formula, case, method, remark, result
the coincidence interface of Ir(111) with N-terminated WC-type TaN(0001), "matched at 16:13 surface cells, rotated by 13.9°, TaN strained by 2.7% and 2.7%", r2SCAN meta-GGA, an idealized interface, closest approach of Ir and N atoms across the interface 1.97 Å; closest approach of Ir and Ta atoms across the interface 3.02 Å
the coincidence interface of Ir(111) with N-terminated TiN(111), "matched at 16:13 surface cells, rotated by 13.9°, TiN strained by 0.8% and 0.8%", r2SCAN meta-GGA, an idealized interface, closest approach of Ir and N atoms across the interface 1.98 Å; closest approach of Ir and Ti atoms across the interface 2.95 Å